DFT results

Compound; Symmetry; Case; Method; Remark; Result
slab of Si(110) whose top-layer atoms are each capped with one H; -; etch step Cl2(g) → Cl (on a further Si) + Cl (on the site's own Si and its neighbour H), with the surface's Si-H (the named bond) parted (the first reaction of Cl2 near the Si-H end group's bond of (*Si)(*SiH)2SiH), 1.25 nm² surface cell; r2SCAN+rVV10; so low a frequency is only rough; lower bound on the magnitude of the TS imaginary frequency 155 cm⁻¹
second intermediate in the aqueous cleavage of the B-O bond of B(OH)2-OSi(OH)3 (a cluster model of borosilicate glass) by HF2⁻ with NH4⁺; -; "3 further explicit waters, etchant at 1 mol/L, its parts already together, associative path; at this point: adduct"; B3LYP-D4/C-PCM; -; "B(central)–O(leaving) bond length 1.621 Å; new B–F bond length 1.414 Å; angle subtended at the central atom by the added group and the leaving group 103 deg"
Rh; Fm-3m; self-supporting film (orientation (100), thickness 1.14 nm), slab of 6 atomic layers, ordered N adlayer (6.9 atoms/nm²) on the top surface, 300 K, transport along [011]; RPBE on rescaled r2SCAN geometries; not checked against measurements; "ballistic conductance per unit width 20.8 G₀/nm; G_ballistic/A 1.39 ×10¹⁵ S/m²; ballistic G/A as a fraction of the bulk value 0.616; σ/σ_bulk (same constant τ) 0.375; fraction of the adsorbate-free film's ballistic conductance along the same lattice direction 0.773"
BaZrO3; I4/mcm; -; DFT-LDA; -; static ε_r (at 0 K) 47.0
α-cristobalite SiO2(101) with a single-silanol density of 4.9 × 10^14 cm⁻²; -; "etch step (*CH2)(*O)2SiF + H(g) → (*O)2SiF• + *CH3 (H• breaking the Si-C back bond, from the C side; CH2 in place of one of the site's O neighbours), 1.63 nm² surface cell"; r2SCAN+rVV10; "not checked against measurements; the product probably lies well above its usual form"; energy of reaction, separated reactants to product 0.03 eV
cleavage of SiCl3CH3* into CH3* and SiCl3* on IrSi(011) terminated by Si (axis convention b < a < c); -; -; RPBE//rev-vdW-DF2; "only an estimate, as no saddle converged; the reactant is unbound in this method, so this means little"; reaction barrier measured from the adsorbed reactant 1.64 eV
amorphous In-Zn oxide (In:Zn = 1:3); -; "O atom (bonded to 1 In and 3 Zn; 3.94 Å from the defect) at an O vacancy holding one H (charge +1; as H on metal; the missing O was bonded to 1 In and 3 Zn; nearest metals Zn at 1.9 Å, In at 2.1 Å, Zn at 2.3 Å, Zn at 2.8 Å and Zn at 3.2 Å)"; LAK on r2SCAN geometries; "such values missed their lab check; a learned potential made the glass"; ¹⁷O quadrupolar coupling constant C_Q 2.78 MHz
gaseous GaMeCl; -; name: chloro(methyl)gallium; binary-encounter-Bethe (BEB) theory on Hartree-Fock orbitals with an ωB97M-V threshold; not checked against measurements; "total EI cross section (10 eV) 0.245 Å²; total EI cross section (12 eV) 0.526 Å²; total EI cross section (15 eV) 1.65 Å²; total EI cross section (20 eV) 3.90 Å²; total EI cross section (30 eV) 6.73 Å²; total EI cross section (50 eV) 8.93 Å²"
the Σ9 (771)/(-5-57)[1-10] asymmetric tilt grain boundary in fcc Au; -; -; r2SCAN meta-GGA; "a lower structure may exist; may depend on the cell's size"; largest interstitial void radius, measured to the nearest nucleus 2.29 Å
the aqueous cleavage of the Si-O bond of Si(CH2Cl)(OH)2-OSiH3 (a cluster model of a low-k film or a silane's monolayer) by HF with H3O⁺; -; 3 further explicit waters, etchant at 1 mol/L, its parts already together, associative path; LC-ωPBE-D3(BJ)/SMD//B3LYP-D4; this method missed its lab check; "Gibbs free energy barrier at 25 °C (largest rise from the reactants or any preceding minimum) 73.7 kJ mol⁻¹; log10 of the pseudo-first-order Eyring rate constant per bond in s⁻¹ at 25 °C and 1 mol/L preassociated etchant -0.1"
clean (110) facet of Mo; -; "trimethylindium adsorbed on a full inhibitor layer of aniline (bound by aniline → C6H6N* + ½ H2; 2.6 per nm²), less one molecule per cell,, 1.54 nm² periodic slab, gas held at 10 Pa"; transition-state theory on r2SCAN+rVV10; "not checked against measurements; with estimated vibrations"; log₁₀ of the equilibrium fractional surface coverage of the undissociated molecule at 250 °C, reactions excluded 0.0
orthorhombic (Pca2_1) Hf0.5Zr0.5O2(001) ferroelectric capacitor with Mo(110) electrodes at zero bias; -; 8 cation planes thick, ordered alloy, bcc Mo strained to fit the film, abrupt single-domain model, polarization counted from cubic fluorite, with 1 O removed for each outermost cation at its top interface, polarized away from the top interface; LDA on r2SCAN+rVV10 geometries; "not checked against measurements; includes any change in the interface's reconstruction"; energy relative to the stoichiometric interface (O2 reference at 0 K, uncorrected) 4.79 eV per O removed
gas-phase reaction TaBr5 + NH3 → TaBr4(NH2) + HBr; -; -; transition-state theory on PBE0-D3(BJ); "not checked against measurements; the barrier from the reactants' complex may be much higher"; "log10 k_eff (s⁻¹) per molecule at 100 Pa co-reactant pressure and 200 °C -0.6; log10 k_eff (s⁻¹) per molecule at 100 Pa co-reactant pressure and 300 °C -0.1; log10 k_eff (s⁻¹) per molecule at 100 Pa co-reactant pressure and 400 °C 0.3"
Zn solute at the Σ5(210)[001] STGB in fcc Cu; -; substitutional at a Cu site 2.6 Å from the GB plane, one solute per 0.86 nm²; r2SCAN meta-GGA; this method missed its lab check; segregation energy from substitutional solution in bulk copper (negative when the solute is bound) -0.03 eV
silicon vacancy near the interface between SiO2 and Si(001) in model 3; -; depth 4.8 Å in Si (interface 2), site coordinated by 4 Si; HISS; "one site in one model; a nearby site is lower; a lower state of another sort isn't counted; the defect moves or rebonds away from this site; not converged with the cell's size; the same calculation in HSE06 missed its lab check"; effective U for charge state 0 0.41 eV
amorphous indium gallium zinc oxide with an atomic ratio of In:Ga:Zn = 2:3:1; -; "O atom (bonded to 3 Ga; 3.74 Å from the defect) at an O vacancy holding two H (charge 0; as two H on metals; the missing O was bonded to 2 In, 1 Ga and 1 Zn; nearest metals In at 1.8 Å, Ga at 2.1 Å, Zn at 2.4 Å, In at 2.4 Å and In at 3.4 Å)"; LAK on r2SCAN geometries; "such values missed their lab check; a learned potential made the glass"; ¹⁷O quadrupolar coupling constant C_Q 5.00 MHz